RuCp2 adsorbed on Ru(0001) precovered with 10.1 O per nm², surface cell area 1.59 nm² | r²SCAN+rVV10//rev-vdW-DF2 (remark: the same calculation in rev-vdW-DF2 missed its lab check on clean surfaces; includes a transfer of charge that depends on the cell, and is probably overstated; it binds differently on the clean surface) | adsorption energy penalty vs. the clean surface (positive = weaker binding) 0.50 eV
H2 adsorbed on N(CH3)2-precovered Mo(110) with 2.7 N(CH3)2 per nm², surface cell area 1.12 nm² | rev-vdW-DF2 (remark: this method missed its lab check on clean surfaces; an adsorbed state may be short-lived; it may split as it lands) | adsorption energy penalty vs. the clean surface (positive = weaker binding) 0.00 eV